Simulation summary

Crystal, Space group, System, Theory, Remark, Result
hexagonal LaZn3Si2, P6/mmm, -, DFT-PBE, -, density of states within about 0.4 eV of the Fermi level 0.429 states/eV per atom
triclinic Sn2Si4CGe5, P1, "Bi replacing Sn (Bi(Sn)) (site 1 of 2), 1 in 4", DFT-r2SCAN, -, density of states within about 0.4 eV of the Fermi level 0.130 states/eV per atom
hexagonal LaVGe3, P63/mmc, "Ba replacing La (Ba(La)), 1 in 6", LAK, -, density of states within about 0.4 eV of the Fermi level 0.412 states/eV per atom
trigonal TiSSe, P3m1, "Te replacing Se (Te(Se)), 1 in 9", PBE+D3(BJ), -, density of states within about 0.4 eV of the Fermi level 0.302 states/eV per atom
tetragonal CePd2Si2, I4/mmm, "Al replacing Si (Al(Si)), under -1.6% of biaxial strain in the (001) plane, 1 in 10", DFT-PBEsol, -, density of states within about 0.4 eV of the Fermi level 1.600 states/eV per atom; spin polarisation near the Fermi level 13.65 %; largest spin moment on one atom 0.184 μB
hexagonal ordered Ta0.5Nb0.5SeTe, P-6m2, "Sb replacing Se (Sb(Se)), 1 in 8", DFT-PBE, -, density of states within about 0.4 eV of the Fermi level 0.736 states/eV per atom
L10 AuCu, -, "Ag replacing Cu (Ag(Cu)), 6.25% Ag", revPBE, -, density of states within about 0.4 eV of the Fermi level 0.277 states/eV per atom
Li3Pb, Fm-3m, "neutral Pb vacancy, 32-atom cell", PBE+D3(BJ), -, density of states within about 0.4 eV of the Fermi level 0.324 states/eV per atom
inverse perovskite Ti3InC, -, -, DFT-PBEsol, -, density of states within about 0.4 eV of the Fermi level 0.712 states/eV per atom
HfZrB4, Immm, -, DFT-PBE, -, "density of states within about 0.4 eV of the Fermi level 0.096 states/eV per atom; Drude plasma energy (mean over directions) 4.451 eV; resistivity times mean free path, ρλ (mean over directions) 23.39 10⁻¹⁶ Ω m²; energy of mixing from HfB2 and ZrB2 in the P6/mmm structure -0.568 meV/atom"
tetragonal PdPb2, I4/mcm, "Cu replacing Pd (Cu(Pd)), 1 in 8", WC, -, density of states within about 0.4 eV of the Fermi level 0.459 states/eV per atom
trigonal Be2GaTi3, P-3m1, "neutral Be-on-Ti antisite (Be(Ti)) (next to 6 Be, 2 Ga and 6 Ti), 36-atom cell", DFT-r2SCAN, -, density of states within about 0.4 eV of the Fermi level 0.577 states/eV per atom
monoclinic PtSSe, C2/m, "Br replacing S (Br(S)), 1 in 12", PBE+D3(BJ), -, density of states within about 0.4 eV of the Fermi level 0.245 states/eV per atom
trigonal ordered Hf0.5Ti0.5Se2, P-3m1, "neutral missing Se atom (v(Se)) (next to 3 Ti), 24-atom cell", DFT-PBEsol, -, density of states within about 0.4 eV of the Fermi level 0.475 states/eV per atom
ScGaSb2, R-3m, "Zn substituting for Ga, 25% Zn", PW91, -, density of states within about 0.4 eV of the Fermi level 0.656 states/eV per atom
rock-salt ZrN, Fm-3m, "B replacing N (B(N)), 12.5% B", DFT-PBEsol, doubtful, density of states within about 0.4 eV of the Fermi level 0.303 states/eV per atom
tetragonal ordered Zr0.5Ti0.5N, P4/mmm, "Hf replacing Zr (Hf(Zr)), 25% Hf", DFT-PBEsol, -, density of states within about 0.4 eV of the Fermi level 0.419 states/eV per atom
cubic Zr3Sn, Fm-3m, -, DFT (LDA), -, density of states within about 0.4 eV of the Fermi level 1.178 states/eV per atom
monoclinic ordered Hf0.6Zr0.4N, C2/m, -, r2SCAN+rVV10, -, density of states within about 0.4 eV of the Fermi level 0.304 states/eV per atom
cubic Ta6NiZn, Pm-3, "Cd replacing Zn (Cd(Zn)), 1 in 4", DFT-PBEsol, doubtful, density of states within about 0.4 eV of the Fermi level 1.054 states/eV per atom
Ni3PdGe2Si2, Pm, -, DFT-PBEsol, -, density of states within about 0.4 eV of the Fermi level 0.304 states/eV per atom; energy of mixing from Ni2GeSi and Pd2GeSi in the Pmc21 structure 16.40 meV/atom
hexagonal MoAl5, P6322, "neutral H interstitial (H(i)), 36-atom cell", PW91, -, density of states within about 0.4 eV of the Fermi level 0.204 states/eV per atom
Li2LuIn, Fm-3m, -, revPBE, -, density of states within about 0.4 eV of the Fermi level 0.239 states/eV per atom
rhombohedral Si2CGe, R3m, "P replacing C (P(C)), 1 in 7", DFT-PBEsol, -, density of states within about 0.4 eV of the Fermi level 0.227 states/eV per atom
tetragonal LaY2BiSe4, P4/mmm, -, DFT-PBE, -, density of states within about 0.4 eV of the Fermi level 0.525 states/eV per atom; highest zone-centre vibration of the computed cell 190.6 cm⁻¹
WC-type TaC, -, "neutral missing Ta atom (v(Ta)), 36-atom cell", r2SCAN+SOC, -, density of states within about 0.4 eV of the Fermi level 0.525 states/eV per atom
CrB-type YbSi, Cmcm, "neutral missing Yb atom (v(Yb)), 32-atom cell", DFT-PBEsol, "doubtful: the average over energy may be far from the value at the Fermi level itself, and can even change the other way", density of states within about 0.4 eV of the Fermi level 5.956 states/eV per atom
orthorhombic GaAl11, Amm2, -, DFT (LDA), -, density of states within about 0.4 eV of the Fermi level 0.383 states/eV per atom
trigonal NiCuAl, P3m1, "neutral Ni-on-Cu antisite (Ni(Cu)), 27-atom cell", RPBE, -, density of states within about 0.4 eV of the Fermi level 0.600 states/eV per atom
VTeSe, -, freestanding sheet, LDA (VWN), -, density of states within about 0.4 eV of the Fermi level 0.765 states/eV per atom; spin polarisation near the Fermi level -6.66 %; largest spin moment on one atom 0.469 μB
YThN2, P4/mmm, -, r2SCAN+SOC, -, density of states within about 0.4 eV of the Fermi level 0.256 states/eV per atom; energy of mixing from ThN and YN in the Fm-3m structure 22.31 meV/atom
orthorhombic Hf2ZrNbO8, Amm2, "neutral Zr-on-Hf antisite (Zr(Hf)), 24-atom cell", PW91, doubtful, density of states within about 0.4 eV of the Fermi level 0.304 states/eV per atom